crystal, case, functional, result
aqueous [Au(NH3)3(OH)]²⁺, "square planar, singlet", ωB97M-V/SMD//B3LYP-D4 with no outer waters, IAO net charge q(Au) 1.41 e; mean q_IAO per NH₃ ligand 0.37 e; hydroxide ligand IAO charge -0.51 e; net atomic charge of the most positive H from IAO population analysis 0.403 e
aqueous [AuBr2(H2O)2]⁺ ion, "square planar, spin multiplicity 1", ωB97M-V/SMD//B3LYP-D4 with no outer waters, IAO net charge q(Au) 1.17 e; mean IAO partial charge on the Br ligands -0.30 e; average intrinsic atomic orbital (IAO) charge per coordinated water molecule 0.21 e; net atomic charge of the most positive H from IAO population analysis 0.464 e
aqueous [Au(HSO4)(OH)(H2O)2]⁺ ion, "square planar, singlet, ligand bound by 1 sulfuryl O, protonated at sulfuryl O; ligand, in any protonation state: sulfate", ωB97M-V/SMD//B3LYP-D4 with no outer waters, IAO net charge q(Au) 1.53 e; intrinsic atomic orbital charge on the hydrogen sulfate ligand -0.7 e; average intrinsic atomic orbital (IAO) charge per coordinated water molecule 0.26 e; hydroxide ligand IAO charge -0.36 e; net atomic charge of the most positive H from IAO population analysis 0.473 e
aqueous [Au(OH)(H2O)3]²⁺, "square planar, singlet", ωB97M-V/SMD//B3LYP-D4 with no outer waters, IAO net charge q(Au) 1.56 e; average intrinsic atomic orbital (IAO) charge per coordinated water molecule 0.28 e; hydroxide ligand IAO charge -0.39 e; net atomic charge of the most positive H from IAO population analysis 0.476 e
aqueous [Au(C2H7NO)(H2O)]⁺ ion, "linear, singlet, ligand bound by 1 amine N, protonated at alcohol O; ligand, in any protonation state: ethanolamine", ωB97M-V/SMD//B3LYP-D4 with no outer waters, IAO net charge q(Au) 0.52 e; intrinsic atomic orbital charge on the ethanolamine ligand 0.31 e; intrinsic atomic orbital (IAO) charge of the aqua ligand 0.18 e; net atomic charge of the most positive H from IAO population analysis 0.453 e
[Au(C2H3O2)(H2O)]⁰(aq), "linear, singlet, ligand bound by 1 carboxyl O; ligand, in any protonation state: acetate", ωB97M-V/SMD//B3LYP-D4 with no outer waters, IAO net charge q(Au) 0.54 e; intrinsic atomic orbital charge on the acetate ligand -0.72 e; intrinsic atomic orbital (IAO) charge of the aqua ligand 0.18 e; net atomic charge of the most positive H from IAO population analysis 0.453 e
aqueous [Au(C3H3O4)(OH)(H2O)2]⁺ ion, "square planar, singlet, ligand bound by 1 carboxyl O, protonated at carboxyl O; ligand, in any protonation state: malonate", ωB97M-V/SMD//B3LYP-D4 with no outer waters, IAO net charge q(Au) 1.50 e; intrinsic atomic orbital charge on the malonate ligand -0.46 e; average intrinsic atomic orbital (IAO) charge per coordinated water molecule 0.20 e; hydroxide ligand IAO charge -0.45 e; net atomic charge of the most positive H from IAO population analysis 0.466 e